formula & system & method & remark & result \\
\hline
2×1-reconstructed Si(100) with both atoms of each dimer terminated by one H apiece & reaction Si-H* + Hf(MeCp)2Me2 → Si-Hf(MeCp)2Me* + CH4 (Hf(MeCp)2Me2 = dimethylbis(methylcyclopentadienyl)hafnium), 1.18 nm² surface unit cell & optB88-vdW//r²SCAN+rVV10 & r2SCAN+rVV10 missed its lab check on barriers & TS energy relative to separated reactants 0.25 eV \\
OH-terminated amorphous SiO$_2$ (4.1 OH nm⁻²) & reaction O-[C4H12NSi]* + Hf(OtBu)4 → O-Hf(OtBu)3* + [C4H12NSi]OtBu (Hf(OtBu)4 = tetrakis(tert-butoxo)hafnium) at a full inhibitor layer of bis(dimethylamino)dimethylsilane (bound by SiMe2(NMe2)2 + H* → SiC4H12N* + C2H7N; 2.1 per nm²), 1.45 nm² surface unit cell & HSE06-D3(BJ)//r²SCAN+rVV10 & not checked against measurements; one patch of a glass that a learned potential made; the slab has a lower form & TS energy relative to separated reactants 2.20 eV; ΔE$_r$ for forming the adsorbed products from the non-interacting reactants 1.58 eV; energy of the separated products relative to the separated reactants 0.23 eV \\
bare (110) face of molybdenum & reaction Ru(tmm)(CO)3 → Ru(tmm)(CO)3* (between the inhibitors; Ru(tmm)(CO)3 = tricarbonyl(trimethylenemethane)ruthenium) at a full inhibitor layer of ethanol (bound by EtOH → C2H5O* + ½ H2; 5.9 per nm²), 1.54 nm² surface unit cell & optB88-vdW//r²SCAN+rVV10 & not checked against measurements; the inhibitors move aside, over an unknown barrier; the top may be a constrained point on the way into the layer & TS energy relative to separated reactants 1.05 eV; activation barrier from the adsorbed state 1.59 eV \\
amorphous Si$_3$N$_4$, surface groups: 4.3 NH$_2$/nm² + 4.3 NH/nm² & reaction N-[C2H6ClSi]* + MoO2Cl2 → N-MoOCl2(O[C2H6ClSi])* at a full inhibitor layer of dichlorodimethylsilane (bound by SiMe2Cl2 + H* → SiC2H6Cl* + HCl; 2.6 per nm²), less one molecule per cell,, 1.16 nm² surface unit cell & r²SCAN+rVV10 & not checked against measurements; its edge-sharing tetrahedra may be unusually reactive; one patch of a glass that a learned potential made; the slab has a lower form & TS energy relative to separated reactants 1.28 eV; activation barrier from the adsorbed state 2.56 eV; ΔE$_r$ for forming the adsorbed products from the non-interacting reactants -0.78 eV \\
borophosphosilicate glass (BPSG) with 3 B and 2 P atoms per 14 Si atoms (Si$_{28}$B$_6$P$_4$O$_{75}$ cell) & reaction P-O + H2 → P-H + H-O of one molecule with one P-O bond, at one 1.57 Å bond selected for low product energy, attacked P coordinated by 4 O, leaving O by 1 P and 1 Si, P–O–Si angle 163° & rev-vdW-DF2 on r²SCAN+rVV10 geometries & barely checked against measurements; the glass is a bond-switching model; probably about 0.2 eV too low, to judge by coupled cluster on molecules; the highest of 2 saddles; the H passes by way of another atom; a higher saddle may lie on the way & barrier height ΔE‡ relative to the infinitely separated molecule and glass 2.10 eV; activation energy relative to the molecule's lowest-energy state next to the bond 2.19 eV \\
OH-terminated amorphous Al$_2$O$_3$ (7.2 OH nm⁻²) & reaction O-H* + Ru(tmm)(CO)3 → O-Ru(CO)3(tmm·H)* (Ru(tmm)(CO)3 = tricarbonyl(trimethylenemethane)ruthenium) at a full inhibitor layer of acetylacetone (enol) (bound by Hacac + OH* → C5H7O2* + H2O; 3.6 per nm²), less one molecule per cell,, 1.11 nm² surface unit cell & rev-vdW-DF2//r²SCAN+rVV10 & not checked against measurements; an unconfirmed saddle; one patch of a glass that a learned potential made; the slab has a lower form & TS energy relative to separated reactants 1.50 eV; activation barrier from the adsorbed state 1.86 eV; ΔE$_{TS}$ = E$_{TS}$(with inhibitor) − E$_{TS}$(without inhibitor), best site on each surface 0.80 eV \\
bare W(110) & reaction HfCp(NMe2)3 → C11H22HfN3* + H* (by C-H scission; HfCp(NMe2)3 = (cyclopentadienyl)tris(dimethylamido)hafnium) at a full inhibitor layer of trimethylamine (bound by NMe3 → C3H8N* + ½ H2; 3.4 per nm²), 1.48 nm² cell & rev-vdW-DF2//r²SCAN+rVV10 & not checked against measurements; the inhibitors move aside, over an unknown barrier & TS energy relative to separated reactants 1.10 eV; activation barrier from the adsorbed state 1.73 eV; ΔE$_{TS}$ = E$_{TS}$(with inhibitor) − E$_{TS}$(without inhibitor), best site on each surface 3.77 eV \\
bare Ru(0001) & reaction HfCp(NMe2)3 → Hf(C5H5)(NMe2)2* + NMe2* (HfCp(NMe2)3 = (cyclopentadienyl)tris(dimethylamido)hafnium) at a full inhibitor layer of 1,2,4-triazole (bound by triazole → C2H3N3*; 3.8 per nm²), 1.57 nm² cell & optB88-vdW//r²SCAN+rVV10 & not checked against measurements; a structure isn't fully relaxed; from a constrained structure, not a true saddle; the inhibitors move aside, over an unknown barrier & TS energy relative to separated reactants 1.95 eV; activation barrier from the adsorbed state 3.04 eV; ΔE$_{TS}$ = E$_{TS}$(with inhibitor) − E$_{TS}$(without inhibitor), best site on each surface 3.65 eV \\
amorphous phase of GeS$_2$ & reaction Ge-S + HF → Ge-F + H-S of one molecule with one Ge-S bond, one bond selected for low E$_{TS}$, r = 2.25 Å, CN(attacked Ge) = 4 S, CN(leaving S) = 2 Ge, θ(Ge–S–Ge) = 104° & r²SCAN+rVV10 & barely checked against measurements; a learned potential made the glass; other bonds change too; probably about 0.2 eV too low, to judge by coupled cluster on molecules; the highest of 2 saddles; includes a lasting rearrangement of the glass; a higher saddle may lie on the way & barrier height ΔE‡ relative to the infinitely separated molecule and glass 0.00 eV \\
Si$_{22}$C$_{22}$O$_{33}$H$_{66}$ model of organosilicate glass (SiCOH) with a methyl-to-silicon ratio of 1 & reaction Si-CH3 + H2O → Si-OH + CH4 of one molecule with one Si-CH3 bond, site selected for a low-lying product state, Si–C distance 1.83 Å, first shell of 3 O and 1 C for the attacked Si, 3 H and 1 Si for the leaving C, Si–C–neighbor angles 108°, 111°, 113° & r²SCAN+rVV10 & barely checked against measurements; the glass is a bond-switching model; probably about 0.2 eV too low, to judge by coupled cluster on molecules & barrier height ΔE‡ relative to the infinitely separated molecule and glass 1.86 eV; activation energy relative to the molecule's lowest-energy state next to the bond 2.01 eV \\
clean C54-TiSi$_2$(001) & reaction MoCl5 → MoCl4* + Cl* at a full inhibitor layer of acetylacetone (enol) (bound by Hacac → C5H7O2* + H*; 2.6 per nm²), less one molecule per cell,, 1.57 nm² surface unit cell & rev-vdW-DF2//r²SCAN+rVV10 & not checked against measurements; from a constrained structure, not a true saddle; the inhibitors move aside, over an unknown barrier; the slab has a lower form & TS energy relative to separated reactants -5.12 eV; activation barrier from the adsorbed state 0.15 eV; ΔE$_{TS}$ = E$_{TS}$(with inhibitor) − E$_{TS}$(without inhibitor), best site on each surface 1.69 eV \\
bare Pt(111) & reaction [C5H14NSi]* + Hf(NMe2)4 → NMe2* + [C5H14NSi]Hf(NMe2)3* (Hf(NMe2)4 = tetrakis(dimethylamido)hafnium) at a full inhibitor layer of (dimethylamino)trimethylsilane (bound by SiMe3(NMe2) → SiC5H14N* + ½ H2; 1.8 per nm²), 1.67 nm² cell & r²SCAN+rVV10 & not checked against measurements & TS energy relative to separated reactants 0.91 eV; activation barrier from the adsorbed state 1.70 eV; ΔE$_r$ for forming the adsorbed products from the non-interacting reactants 0.31 eV \\
OH-terminated amorphous HfO$_2$ (6.7 OH nm⁻²) & reaction HfCp(NMe2)3 → HfCp(NMe2)3* (between the inhibitors; HfCp(NMe2)3 = (cyclopentadienyl)tris(dimethylamido)hafnium) at a full inhibitor layer of 1,3-dimethylimidazol-2-ylidene (bound by IMe + H* → C5H9N2*; 0.8 per nm²), 1.19 nm² surface unit cell & rev-vdW-DF2//r²SCAN+rVV10 & not checked against measurements; one patch of a glass that a learned potential made; the top may be a constrained point on the way into the layer & TS energy relative to separated reactants -0.71 eV; activation barrier from the adsorbed state 0.33 eV \\
SiN:H (amorphous, H content 20 at.%, model Si$_{44}$N$_{62}$H$_{26}$) & reaction Si-H + H2S → Si-SH + H2 of one molecule with one Si-H bond, minimum from a search over such bonds & r²SCAN on r²SCAN+rVV10 geometries & barely checked against measurements; the glass is a bond-switching model; probably about 0.2 eV too low, to judge by coupled cluster on molecules & barrier height ΔE‡ relative to the infinitely separated molecule and glass 1.43 eV \\
bare TiN(100) & reaction HexSH → C6H13S* + H* (by S-H scission, with the H going to the surface's N; HexSH = hexanethiol), 1.16 nm² cell & rev-vdW-DF2//r²SCAN+rVV10 & r2SCAN+rVV10 missed its lab check on barriers & TS energy relative to separated reactants -0.84 eV \\
hydrogenated a-C containing 36 atom % H (C$_{96}$H$_{54}$ supercell) & reaction C=C + HF → C(F)-CH of one molecule with one C=C bond, at one 1.34 Å bond picked for a low transition state, with the attacked C bonded to 3 C, and the double bond's other C to 1 H and 2 C at angles of 116° and 128° to the bond & rev-vdW-DF2 on r²SCAN+rVV10 geometries & barely checked against measurements; the glass is a bond-switching model; probably about 0.2 eV too low, to judge by coupled cluster on molecules & barrier height ΔE‡ relative to the infinitely separated molecule and glass 0.55 eV; activation energy relative to the molecule's lowest-energy state next to the bond 0.87 eV \\
OSG (SiCOH) with two methyl groups per three Si atoms (modeled as Si$_{27}$C$_{18}$O$_{45}$H$_{54}$) & reaction Si-O + H2 → Si-H + H-O of one molecule with one Si-O bond, one site selected for low final-state energy, d(Si–O) = 1.63 Å, ∠Si–O–Si = 140°, attacked Si with 3 O and 1 C neighbors, leaving O with 2 Si & PBE0-D3(BJ) on r²SCAN+rVV10 geometries & barely checked against measurements; the glass is a bond-switching model; probably about 0.2 eV too low, to judge by coupled cluster on molecules & barrier height ΔE‡ relative to the infinitely separated molecule and glass 2.43 eV; activation energy relative to the molecule's lowest-energy state next to the bond 2.55 eV \\
bare (111) face of copper & reaction C5H7O2* + H2 → Hacac + H* at a full inhibitor layer of acetylacetone (enol) (bound by Hacac → C5H7O2* + ½ H2; 2.7 per nm²), 1.48 nm² surface unit cell & r²SCAN+rVV10 & this method missed its lab check on layers' densities and losses & TS energy relative to separated reactants 0.47 eV; maximum activation energy from any minimum along the reaction path 0.45 eV; ΔE$_r$ for forming the adsorbed products from the non-interacting reactants -0.01 eV; energy of the separated products relative to the separated reactants 0.60 eV; energy required to desorb the gaseous product 0.60 eV \\
amorphous SiBCN with 8% H (modelled as Si28B24N54C8H10) & reaction Si-N + H2 → Si-H + H-N of one molecule with one Si-N bond, mean over 3 typical bonds & rev-vdW-DF2 on r²SCAN+rVV10 geometries & barely checked against measurements; the glass is a bond-switching model; this glass's gap and easiest reactions may be those of defects; probably about 0.2 eV too low, to judge by coupled cluster on molecules; many such bonds gave no path; at some sites the attacked bond doesn't fully break & barrier height ΔE‡ relative to the infinitely separated molecule and glass 2.60 eV; activation energy relative to the molecule's lowest-energy state next to the bond 2.38 eV \\
PSG with a cation fraction P/(P + Si) of 1/9 (model Si$_{32}$P$_4$O$_{74}$) & reaction P-O + H2 → P-H + H-O of one molecule with one P-O bond, P–O scission at a site chosen as representative, 1.57 Å bond, target P bound to 4 O, leaving-group O shared by 1 P and 1 Si with a bridging angle of 153° & PBE0-D3(BJ) on r²SCAN+rVV10 geometries & barely checked against measurements; the glass is a bond-switching model; probably about 0.2 eV too low, to judge by coupled cluster on molecules; the highest of 2 saddles; the H passes by way of another atom; a higher saddle may lie on the way & barrier height ΔE‡ relative to the infinitely separated molecule and glass 2.31 eV; activation energy relative to the molecule's lowest-energy state next to the bond 2.46 eV \\
OH-terminated amorphous TiO$_2$ (4.1 OH nm⁻²) & reaction O-H* + MoCl5 → O-MoCl4* + HCl at a full inhibitor layer of ethanol (bound by EtOH + OH* → C2H5O* + H2O; 4.1 per nm²), less one molecule per cell,, 1.46 nm² surface unit cell & r²SCAN+rVV10 & not checked against measurements; from a constrained structure, not a true saddle; one patch of a glass that a learned potential made; the products lie above the transition state & TS energy relative to separated reactants -0.46 eV; ΔE$_{TS}$ = E$_{TS}$(with inhibitor) − E$_{TS}$(without inhibitor), best site on each surface 0.52 eV \\
amorphous SiO2 with one OH group to six Si (modelled as Si36O75H6) & reaction Si-OH + HCl → Si-Cl + H2O of one molecule with one Si-OH bond, mean over 3 typical bonds & r²SCAN on r²SCAN+rVV10 geometries & barely checked against measurements; the glass is a bond-switching model; probably about 0.2 eV too low, to judge by coupled cluster on molecules & barrier height ΔE‡ relative to the infinitely separated molecule and glass 1.22 eV; activation energy relative to the molecule's lowest-energy state next to the bond 1.31 eV \\
a-SiCN:H with 39 at.% H (modeled as Si$_{36}$N$_{22}$C$_{28}$H$_{54}$) & reaction Si-N + H2 → Si-H + H-N of one molecule with one Si-N bond, one site chosen for a low TS energy: bond length 1.79 Å, Si under attack bound to 1 N and 3 C, departing N bound to 3 Si at 106° and 115° from the bond & r²SCAN on r²SCAN+rVV10 geometries & barely checked against measurements; the glass is a bond-switching model; other bonds change too; probably about 0.2 eV too low, to judge by coupled cluster on molecules; the highest of 2 saddles & barrier height ΔE‡ relative to the infinitely separated molecule and glass 1.75 eV; activation energy relative to the molecule's lowest-energy state next to the bond 1.78 eV \\
amorphous Si4O5N2 & reaction Si-O + NH3 → Si-NH2 + H-O of one molecule with one Si-O bond, mean over 3 typical bonds & PBE0-D3(BJ) on r²SCAN+rVV10 geometries & barely checked against measurements; a learned potential made the glass; probably about 0.2 eV too low, to judge by coupled cluster on molecules; at some sites the attacked bond doesn't fully break & barrier height ΔE‡ relative to the infinitely separated molecule and glass 2.20 eV; activation energy relative to the molecule's lowest-energy state next to the bond 2.22 eV \\
wurtzite CoO(0001) with 5.7 bridging OH per nm² (a model of cobalt's native oxide) & reaction Ru(tmm)(CO)3 → Ru(tmm)(CO)2* + CO (Ru(tmm)(CO)3 = tricarbonyl(trimethylenemethane)ruthenium) at a full inhibitor layer of acetic acid (bound by AcOH + OH* → C2H3O2* + H2O; 5.7 per nm²), 1.40 nm² cell & r²SCAN+rVV10 & not checked against measurements; from a constrained structure, not a true saddle & TS energy relative to separated reactants 4.86 eV; activation barrier from the adsorbed state 5.28 eV; ΔE$_{TS}$ = E$_{TS}$(with inhibitor) − E$_{TS}$(without inhibitor), best site on each surface 4.16 eV \\
hydrogenated amorphous silicon carbide (a-SiC:H, 42 at.% H, Si$_{40}$C$_{44}$H$_{60}$ cell) & reaction Si-H + H2O → Si-OH + H2 of one molecule with one Si-H bond, cleavage of one 1.49 Å bond chosen for a low-lying product, between an attacked Si bonded to 1 H and 3 C and a leaving H bonded to 1 Si & r²SCAN+rVV10 & barely checked against measurements; the glass is a bond-switching model; probably about 0.2 eV too low, to judge by coupled cluster on molecules & barrier height ΔE‡ relative to the infinitely separated molecule and glass 1.50 eV; activation energy relative to the molecule's lowest-energy state next to the bond 1.92 eV \\
OH-terminated amorphous Ta$_2$O$_5$ (4.7 OH nm⁻²) & reaction O-H* + MoCl5 → O-MoCl4* + HCl at a full inhibitor layer of acetylacetone (enol) (bound by Hacac + OH* → C5H7O2* + H2O; 3.1 per nm²), less one molecule per cell,, 1.27 nm² surface unit cell & rev-vdW-DF2//r²SCAN+rVV10 & not checked against measurements; one patch of a glass that a learned potential made; the slab has a lower form & TS energy relative to separated reactants -0.62 eV; activation barrier from the adsorbed state 0.61 eV; ΔE$_{TS}$ = E$_{TS}$(with inhibitor) − E$_{TS}$(without inhibitor), best site on each surface 1.32 eV; ΔE$_r$ for forming the adsorbed products from the non-interacting reactants -1.54 eV; energy of the separated products relative to the separated reactants -1.20 eV \\
amorphous phase of Hf$_2$Si$_2$O$_5$N$_2$ & reaction Si-O + HF → Si-F + H-O of one molecule with one Si-O bond, at one 1.59 Å bond picked as typical, with the attacked Si bonded to 2 O and 2 N, and the leaving O to 1 Si and 1 Hf at an angle of 171° to the bond & rev-vdW-DF2 on r²SCAN+rVV10 geometries & barely checked against measurements; a learned potential made the glass; other bonds change too; probably about 0.2 eV too low, to judge by coupled cluster on molecules; the search is unsure in glasses with a metal; the attacked bond doesn't fully break & barrier height ΔE‡ relative to the infinitely separated molecule and glass 0.63 eV \\